First-principles data

| compound | space group | theory | bulk modulus [GPa] |
|---|---|---|---|
| FeNi₄Zn₃ | P4/mmm | r²SCAN | 165 |
| Ag₂GaZn | Imm2 | r²SCAN | 96 |